compound	symmetry	method	remark	energy relative to fcc [meV atom⁻¹]
dhcp Cu	-	RPA@r2SCAN	-	-10.48
Au	R-3m	r2SCAN meta-GGA	doubtful	-0.17
Pt	Im-3m	RPA@r2SCAN	doubtful: it includes the strain energy of another functional's geometry	73.44
Rh	P6_3/mmc	RPA@PBEsol	doubtful: it includes the strain energy of another functional's geometry	25.81